First-principles data

Task: estimate the DFT-r2SCAN result for Y2SeS2 [Immm].
Answer: density 3.85 g/cm^3, decomposition energy (negative if stable) -1 meV/atom and E_coh 5.67 eV atom⁻¹

Task: estimate the DFT-PBE result for rhombohedral Cr2Cs3I3Br6 [R3m, #160].
Answer: density 4.11 g/cm^3 and E_coh 2.78 eV atom⁻¹

Q: What does DFT-r2SCAN give for tetragonal In3Ni [P4_2/mnm, #136]?
A: The density is 7.94 g/cm^3, the decomposition energy (negative if stable) is 54 meV/atom, the E_coh is 3.06 eV atom⁻¹ and the DOS at the Fermi level is 0.43 per eV per atom.

Task: estimate the DFT-r2SCAN result for AcNiF7 [P21].
Answer: density 5.31 g/cm^3, decomposition energy (negative if stable) -62 meV/atom and E_coh 4.56 eV atom⁻¹

Q: What does r2SCAN+rVV10 give for CdCl2-type nickelous chloride?
A: The density is 3.66 g/cm^3, the decomposition energy (negative if stable) is -369 meV/atom and the E_coh is 3.64 eV atom⁻¹.
Measurements on it find a density of 3.55 g/cm³ and a cohesive energy of 3.37 eV per atom (heats of formation).

Task: estimate the DFT-r2SCAN result for tetragonal YRb3F6 [I4/mmm, #139].
Answer: density 3.25 g/cm^3, decomposition energy (negative if stable) 103 meV/atom and E_coh 4.62 eV atom⁻¹

Task: estimate the DFT-r2SCAN result for monoclinic Cr3Li5O8 [C2, #5].
Answer: density 3.97 g/cm^3, decomposition energy (negative if stable) 22 meV/atom and E_coh 4.86 eV atom⁻¹

Q: What does DFT-r2SCAN give for rhombohedral LiAuF6 (lithium hexafluoroaurate) [R-3c, #167]?
A: The density is 5.23 g/cm^3, the decomposition energy (negative if stable) is 23 meV/atom and the E_coh is 2.90 eV atom⁻¹.

Task: estimate the DFT-r2SCAN result for tetragonal HfGdH4 [P4/mmm, #123].
Answer: density 9.22 g/cm^3, decomposition energy (negative if stable) 3 meV/atom, E_coh 3.92 eV atom⁻¹ and DOS at the Fermi level 0.15 per eV per atom

Q: What does DFT-r2SCAN give for cubic RhCo3N [Pm-3m, #221]?
A: The density is 9.16 g/cm^3, the E_coh is 4.82 eV atom⁻¹ and the DOS at the Fermi level is 0.952 per eV per atom.

Task: estimate the DFT-r2SCAN result for Fe2Os(CN)6 [P-31m] (no spin).
Answer: density 4.20 g/cm^3 and E_coh 5.77 eV atom⁻¹

Task: estimate the DFT-PBE result for Sn(SeO3)2 [P21/c].
Answer: density 4.28 g/cm^3, decomposition energy (negative if stable) -38 meV/atom and E_coh 4.05 eV atom⁻¹
As measured, it has a density of 4.68 g/cm³ (β, monoclinic, single crystal, calculated from X-ray cell).

Q: What does r2SCANh give for cubic OsScSrBaO6 [F-43m, #216]?
A: The density is 7.03 g/cm^3.

Task: estimate the DFT-r2SCAN result for NaAlH4 [Cmc21] (no spin).
Answer: density 1.46 g/cm^3 and E_coh 2.52 eV atom⁻¹
Measurements on NaAlH4 (phase not stated) find a density of 1.28 g/cm³ (experimental density, tetragonal).

Task: estimate the DFT-PBE result for YB2Se [I4/mmm].
Answer: density 5.03 g/cm^3, decomposition energy (negative if stable) 387 meV/atom, E_coh 5.49 eV atom⁻¹ and DOS at the Fermi level 0.54 per eV per atom

Q: What does r2SCAN+rVV10 give for hexagonal AgLi3Ge [P6_3/mmc, #194]?
A: The density is 3.93 g/cm^3, the decomposition energy (negative if stable) is 99 meV/atom, the E_coh is 2.63 eV atom⁻¹ and the DOS at the Fermi level is 0.22 per eV per atom.